First-principles data

When Nb2AlGa (Fdd2) is calculated with DFT-PBEsol, the density of states within about 0.4 eV of the Fermi energy is 0.352 states/eV per atom and the ΔE vs. P2/c order is -14.47 meV per atom.